At the SevenNet-l3i5 (machine-learned potential) level, tetragonal Tl₂PdF₅ (P4/mmm) shows an elastic stiffness c44 of 6.44 GPa, a polycrystalline Poisson's ratio ν (Hill average) of 0.306, a polycrystalline longitudinal sound velocity of 2.353 km/s, a transverse wave speed cT in a polycrystalline solid of 1.244 km/s and a θD from the mean sound velocity of 151.4 K. At the hybrid DFT (HSE06) level, trigonal Pb₂As₂S₃Po₂ (P3̄m1) shows a theoretical bandgap of 0.4 eV.